Computed values

crystal; case; functional; result
the intermediate in the aqueous cleavage of the Ge-Si bond of Ge(OSiH3)(SiH3)2-SiH3 (a cluster model of SiGe under its native oxide) by HF2⁻; "3 further explicit waters, etchant at 1 mol/L, associative path; at this point: adduct"; ωB97M-V/SMD//B3LYP-D4; "Ge(central)–Si(leaving) Wiberg index 0.96; intrinsic atomic orbital partial charge on the central germanium atom 0.32 e; intrinsic atomic orbital (IAO) charge of the departing silicon 0.44 e; Wiberg bond index (WBI) for the new Ge-F bond 0.16"
intermediate in the aqueous oxidation of the Ge-Si bond of Ge(GeH3)2(OH)-SiH3 (a cluster model of SiGe) by peracetic acid; "3 further explicit waters, etchant at 1 mol/L, multistep oxidation; at this point: with the bond whole"; ωB97M-V/SMD//B3LYP-D4; "Ge(central)–Si(leaving) Wiberg index 0.86; intrinsic atomic orbital partial charge on the central germanium atom 0.29 e; intrinsic atomic orbital (IAO) charge of the departing silicon 0.61 e"
second TS of F⁻-induced Ge–Si bond scission in aqueous Ge(OH)2F-SiH3 (a molecular model of SiGe); "3 further explicit waters, etchant at 1 mol/L, associative path; at this point: Ge-Si breaks"; ωB97M-V/SMD//B3LYP-D4; "Ge(central)–Si(leaving) Wiberg index 0.11; intrinsic atomic orbital partial charge on the central germanium atom 1.85 e; intrinsic atomic orbital (IAO) charge of the departing silicon -0.25 e"
the first intermediate in the aqueous cleavage of the Ge-Si bond of GeF3-SiH3 (a cluster model of SiGe) by HF2⁻; "3 further explicit waters, etchant at 1 mol/L, associative path; at this point: adduct"; ωB97M-V/SMD//B3LYP-D4; "Ge(central)–Si(leaving) Wiberg index 0.91; intrinsic atomic orbital partial charge on the central germanium atom 1.47 e; intrinsic atomic orbital (IAO) charge of the departing silicon 0.42 e"
the first transition state in the aqueous oxidation of the Ge-Si bond of GeH-Si at a corner of a ten-atom cage cut from silicon and capped with H, as on a (111) face, with Si elsewhere (a cluster model of SiGe) by peracetic acid; "3 further explicit waters, etchant at 1 mol/L, multistep oxidation; at this point: Si-O forms and 2 H transfers"; ωB97M-V/SMD//B3LYP-D4; "Ge(central)–Si(leaving) Wiberg index 0.94; intrinsic atomic orbital partial charge on the central germanium atom -0.12 e; intrinsic atomic orbital (IAO) charge of the departing silicon 0.45 e"
intermediate 1 in the scission of the Ge-Si bond of SiGe (cluster model GeH(SiH3)F-SiH3) by the HF2⁻ anion in an aqueous medium; "3 further explicit waters, etchant at 1 mol/L, associative path; at this point: adduct"; ωB97M-V/SMD//B3LYP-D4; "Ge(central)–Si(leaving) Wiberg index 0.97; intrinsic atomic orbital partial charge on the central germanium atom 0.53 e; intrinsic atomic orbital (IAO) charge of the departing silicon 0.45 e"
the first intermediate in the aqueous oxidation of the Ge-Si bond of Ge(OH)2F-SiH3 (a cluster model of SiGe) by HO2⁻; "3 further explicit waters, etchant at 1 mol/L, multistep oxidation; at this point: adduct"; ωB97M-V/SMD//B3LYP-D4; "Ge(central)–Si(leaving) Wiberg index 0.89; intrinsic atomic orbital partial charge on the central germanium atom 1.34 e; intrinsic atomic orbital (IAO) charge of the departing silicon 0.39 e"
first intermediate in the aqueous oxidation of the Ge-Si bond of Ge(GeH3)(SiH3)(OH)-SiH3 (a cluster model of SiGe) by HO2⁻; "3 further explicit waters, etchant at 1 mol/L, multistep oxidation; at this point: with the bond whole"; ωB97M-V/SMD//B3LYP-D4; "Ge(central)–Si(leaving) Wiberg index 0.89; intrinsic atomic orbital partial charge on the central germanium atom 0.28 e; intrinsic atomic orbital (IAO) charge of the departing silicon 0.59 e"
second transition state of Ge-Si bond rupture in the wet etching of SiGe by aqueous OH⁻ (cluster model Ge(OH)3-SiH3); "3 further explicit waters, etchant at 1 mol/L, associative path; at this point: Ge-Si breaks"; ωB97M-V/SMD//B3LYP-D4; "Ge(central)–Si(leaving) Wiberg index 0.11; intrinsic atomic orbital partial charge on the central germanium atom 1.73 e; intrinsic atomic orbital (IAO) charge of the departing silicon -0.30 e"
GeH3-SiH3 (solvent: water); unreacted, with the bond to be attacked shown as a dash; ωB97M-V/SMD//B3LYP-D4; "Ge(central)–Si(leaving) Wiberg index 1.01; intrinsic atomic orbital partial charge on the central germanium atom 0.23 e; intrinsic atomic orbital (IAO) charge of the departing silicon 0.43 e; energy of the highest occupied molecular orbital -10.049 eV; E_LUMO (possibly a diffuse state) 1.314 eV"
first TS on the Ge–Si cleavage pathway for F⁻ attack on the SiGe model cluster Ge(SiH3)(OH)2-SiH3 in aqueous solution; "no further explicit waters, etchant at 1 mol/L, associative path; at this point: Ge-F forms"; ωB97M-V/SMD//B3LYP-D4; "Ge(central)–Si(leaving) Wiberg index 0.93; intrinsic atomic orbital partial charge on the central germanium atom 0.88 e; intrinsic atomic orbital (IAO) charge of the departing silicon 0.40 e; Wiberg bond order (WBO) of the forming germanium–fluorine bond 0.05"
intermediate 1 in the scission of the Ge-Si bond of SiGe (cluster model GeH(SiH3)F-SiH3) by the OH⁻ anion in an aqueous medium; "3 further explicit waters, etchant at 1 mol/L, associative path; at this point: adduct"; ωB97M-V/SMD//B3LYP-D4; "Ge(central)–Si(leaving) Wiberg index 0.97; intrinsic atomic orbital partial charge on the central germanium atom 0.50 e; intrinsic atomic orbital (IAO) charge of the departing silicon 0.43 e; Wiberg bond index (WBI) for the new Ge-O bond 0.56"
intermediate that forms as the OH⁻ ion splits the Ge–Si bond of an aqueous Ge(SiH3)3-SiH3 cluster used to model SiGe; "3 further explicit waters, etchant at 1 mol/L, direct path with no adduct; at this point: with the bond broken and a new group on the center"; ωB97M-V/SMD//B3LYP-D4; "Ge(central)–Si(leaving) Wiberg index 0.03; intrinsic atomic orbital partial charge on the central germanium atom 0.28 e; intrinsic atomic orbital (IAO) charge of the departing silicon -0.27 e; Wiberg bond index (WBI) for the new Ge-O bond 0.71"
first transition state for cleavage of the Ge–Si bond in the SiGe cluster model Ge(GeH3)(SiH3)(OH)-SiH3 by OH⁻ in aqueous solution; "3 further explicit waters, etchant at 1 mol/L, associative path; at this point: Ge-O forms and H transfer"; ωB97M-V/SMD//B3LYP-D4; "Ge(central)–Si(leaving) Wiberg index 0.96; intrinsic atomic orbital partial charge on the central germanium atom 0.37 e; intrinsic atomic orbital (IAO) charge of the departing silicon 0.43 e; Wiberg bond order (WBO) of the forming germanium–oxygen bond 0.10"
second intermediate in the aqueous oxidation of the Ge-Si bond of Ge(SiH3)(OH)2-SiH3 (a cluster model of SiGe) by HO2⁻; "3 further explicit waters, etchant at 1 mol/L, multistep oxidation; at this point: with the bond whole"; ωB97M-V/SMD//B3LYP-D4; "Ge(central)–Si(leaving) Wiberg index 0.84; intrinsic atomic orbital partial charge on the central germanium atom 0.76 e; intrinsic atomic orbital (IAO) charge of the departing silicon 0.59 e"
transition state in the aqueous cleavage of the Ge-Si bond of GeH2(SiH3)-SiH3 (a cluster model of SiGe) by water (helped by H3PO4); "3 further explicit waters, etchant at 1 mol/L, direct path with no adduct; at this point: Ge-O forms, Ge-Si breaks and H transfer"; ωB97M-V/SMD//B3LYP-D4; "Ge(central)–Si(leaving) Wiberg index 0.21; intrinsic atomic orbital partial charge on the central germanium atom 0.52 e; intrinsic atomic orbital (IAO) charge of the departing silicon 0.05 e; Wiberg bond order (WBO) of the forming germanium–oxygen bond 0.45"
second transition state in the aqueous oxidation of the Ge-Si bond of GeH(OH)2-SiH3 (a cluster model of SiGe) by H2O2; "3 further explicit waters, etchant at 1 mol/L, multistep oxidation; at this point: Ge-Si breaks and H transfer"; ωB97M-V/SMD//B3LYP-D4; "Ge(central)–Si(leaving) Wiberg index 0.67; intrinsic atomic orbital partial charge on the central germanium atom 0.82 e; intrinsic atomic orbital (IAO) charge of the departing silicon 0.71 e"
first intermediate in the aqueous cleavage of the Ge-Si bond of Ge(OH)3-SiH3 (a cluster model of SiGe) by F⁻; "3 further explicit waters, etchant at 1 mol/L, associative path; at this point: adduct"; ωB97M-V/SMD//B3LYP-D4; "Ge(central)–Si(leaving) Wiberg index 0.90; intrinsic atomic orbital partial charge on the central germanium atom 1.35 e; intrinsic atomic orbital (IAO) charge of the departing silicon 0.39 e; Wiberg bond index (WBI) for the new Ge-F bond 0.38"